compound	space group	functional	result
MgZnGe₄O₁₀	C2	r²SCAN	average volume per atom 11.3 A^3/atom
Ca₄Ir₄RuAu₃	P2/m	PET-OMat-S (machine-learned potential)	bulk modulus 118 GPa